Simulation summary

formula	system	theory	remark	⁷¹Ga quadrupolar coupling constant C_Q [MHz]
low-density amorphous InGaZnO<sub>4</sub> (4.75 g/cm³)	Ga atom (bonded to 4 O; 3.20 Å from the defect) at an O vacancy (charge +2; the missing O was bonded to 1 In, 1 Ga and 1 Zn; nearest metals Zn at 1.9 Å, In at 2.2 Å, Ga at 2.5 Å, Ga at 3.2 Å and Ga at 3.3 Å)	LAK on r2SCAN geometries	such values missed their lab check; a learned potential made the glass	17.5